{"compound": "FeSe4", "space_group": "C2/m", "method": "r²SCAN", "heat of formation [eV per atom]": -0.06}
{"compound": "HfMoS2Te2", "space_group": "P3m1", "method": "HSE06+D3(BJ)", "electronic density of states near the Fermi level (within about 0.2 eV) [states/eV per atom]": 0.159}